| Formula | Space group | Case | Functional | Remark | Result |
|---|---|---|---|---|---|
| H3Pu | P63/mmc | substitutional hafnium on the plutonium site (Hf_Pu), substituted fraction x = 1/6 | MS1 | not the ground state | density of states within about 0.4 eV of the Fermi level 1.015 states/eV per atom; spin polarisation near the Fermi level 95.34 %; net spin moment of the cell 25.57 μB; largest spin moment on one atom 5.061 μB |
| Ta6Ru7 | R-3m | - | DFT-PBEsol | - | density of states within about 0.4 eV of the Fermi level 1.126 states/eV per atom; shear modulus (Hill average) 95.66 GPa; Young's modulus (Hill average) 257.4 GPa; elastic constant C11 420.8 GPa; elastic constant C12 226.5 GPa; elastic constant C13 187.2 GPa |
| ζ-N3Ti4 | - | - | DFT-PBEsol | doubtful: the average over energy may be far from the value at the Fermi level itself, and can even change the other way | density of states within about 0.4 eV of the Fermi level 0.475 states/eV per atom |
| GaSi2Ti5 | I4/mcm | neutral gallium vacancy (V_Ga), 32-atom host supercell | MGGAC | - | density of states within about 0.4 eV of the Fermi level 1.085 states/eV per atom |
| Nb2IrSi2 | C2/m | - | SCAN+rVV10 | - | density of states within about 0.4 eV of the Fermi level 0.445 states/eV per atom |
| AuO2Pd | P63/mmc | - | DFT-r2SCAN | - | density of states within about 0.4 eV of the Fermi level 0.567 states/eV per atom |
| Cu9Pd2Pt | P4/mmm | neutral palladium vacancy (V_Pd), 48-atom host supercell | DFT-PBEsol | - | density of states within about 0.4 eV of the Fermi level 0.409 states/eV per atom |
| Au2IrSc | P4/mmm | substitutional hafnium on the scandium site (Hf_Sc), substituted fraction x = 1/8 | DFT-PBEsol | - | density of states within about 0.4 eV of the Fermi level 0.209 states/eV per atom |
| Ir2La2Ni | C2/m | - | BEEF-vdW | - | density of states within about 0.4 eV of the Fermi level 0.660 states/eV per atom |
| Zr2WTiTe8 | P-1 | - | optB88-vdW | - | density of states within about 0.4 eV of the Fermi level 0.566 states/eV per atom |
| LaN4Sm3 | Pm-3m | - | DFT-PBEsol | - | density of states within about 0.4 eV of the Fermi level 2.525 states/eV per atom; spin polarisation near the Fermi level 96.54 %; shear modulus (Hill average) 76.72 GPa; Young's modulus (Hill average) 192.9 GPa; highest zone-centre vibration of the computed cell 286.2 cm⁻¹; largest spin moment on one atom 5.085 μB |
| ZrMoSi | Fmmm | - | BLYP | - | density of states within about 0.4 eV of the Fermi level 0.607 states/eV per atom |
| YbCuAl2 | C2/m | - | DFT-r2SCAN | - | density of states within about 0.4 eV of the Fermi level 0.369 states/eV per atom |
| 4Hb-S2Ta | P63/mmc | substitutional gadolinium on the tantalum site (Gd_Ta) (site 1 of 2), substituted fraction x = 1/12 | OFR2 | - | density of states within about 0.4 eV of the Fermi level 0.511 states/eV per atom; spin polarisation near the Fermi level -5.03 %; net spin moment of the cell 9 μB; largest spin moment on one atom 6.645 μB |
| GeLa6Se5 | C2/m | - | DFT-PBEsol | - | density of states within about 0.4 eV of the Fermi level 0.508 states/eV per atom; shear modulus (Hill average) 37.93 GPa; Young's modulus (Hill average) 97.05 GPa; Poisson's ratio (Hill average) 0.279; longitudinal speed of sound in a polycrystal 4.368 km/s; transverse speed of sound in a polycrystal 2.418 km/s |
| ZrNbSe2Te2 | P2/m | neutral Se vacancy, 24-atom cell | SOGGA | - | density of states within about 0.4 eV of the Fermi level 0.490 states/eV per atom |